Simulation summary

Compound	Theory	Remark	Zero-frequency dielectric constant
zirconium hafnium lanthanum oxide glass (Zr0.49Hf0.27La0.24O1.88)	DFT-r2SCAN	a learned potential made the glass	25.3
Ge2Se3 glass	DFT-r2SCAN	a learned potential made the glass	13.0
amorphous Si46N40H14 at 2.864 g/cm³	DFT-r2SCAN	a learned potential made the glass	9.80
silicon calcium boron yttrium oxide glass (Si0.5Ca0.26B0.13Y0.11O1.62)	DFT-r2SCAN	a learned potential made the glass	7.84
amorphous Hf54Zr46 oxynitride with 50% N	DFT-r2SCAN	a learned potential made the glass	27.4
amorphous Si89Al11 oxynitride with 40% N	DFT-r2SCAN	a learned potential made the glass	5.93
lanthanum yttrium barium oxide glass (La0.73Y0.18Ba0.09O1.455)	DFT-r2SCAN	a learned potential made the glass	23.6
Te-Ge-S-As glass (21 at.% Ge, 21 at.% S and 13 at.% As, balance Te)	DFT-r2SCAN	a learned potential made the glass	18.2
tin zinc hafnium indium oxide glass (Sn0.58Zn0.22Hf0.14In0.06O1.75)	DFT-r2SCAN	a learned potential made the glass	14.9
Te-Sb-In glass (33 at.% Sb and 19 at.% In, balance Te)	DFT-r2SCAN	a learned potential made the glass	45.1
tantalum titanium lanthanum oxide glass (Ta0.61Ti0.26La0.13O2.24)	DFT-r2SCAN	a learned potential made the glass	21.5
aluminum lutetium silicon hafnium oxide glass (Al0.55Lu0.3Si0.09Hf0.06O1.575)	DFT-r2SCAN	a learned potential made the glass	9.67